Computed values

hexagonal Ca2Sn3O8 in P6_3mc, no. 186 was studied in DFT (r2SCAN) (remark: signs depend on the cell's orientation), where its second-harmonic coefficient (d33) equals -2.10 pm/V and its second-harmonic coefficient (d31) equals 0.18 pm/V.
Within DFT (r2SCAN), tetragonal Zn3BeO4 in I-42m, no. 121 (remark: signs depend on the cell's orientation) is found to have a second-harmonic coefficient (d14) of 5.09 pm/V.
Within DFT (r2SCAN), tetragonal AgInGeTe4 in I-4, no. 82 (remark: signs depend on the cell's orientation) is found to have a second-harmonic coefficient (d14) of 230 pm/V and a second-harmonic coefficient (d31) of -129 pm/V.
rhombohedral Na2Ca3Ta2O9 in R32, no. 155 was studied in DFT (r2SCAN) (remark: signs depend on the cell's orientation), where its second-harmonic coefficient (d11) equals 2.15 pm/V.